Calculated properties

PBEsol ΔSCF on r2SCAN+rVV10 geometries predicts that a surface Zr atom (bonded to H and 6 O; 1.2 Å below the adsorbate-free surface's top heavy atom) beside intact adsorbed Si2H6 on hydroxylated monoclinic ZrO2(-111), with 4.5 bridging OH per nm² (coverage 0.75 per nm²) (remark: its lab check passed, but had no case like this; its calibration, in a metal, may not carry over; a bond of the surface opens; less sure for a transition metal in a compound) has a Zr 3d5/2 binding energy (referenced to the vacuum level of the adsorbate-free surface, calibrated to one measured line) of 185.80 eV.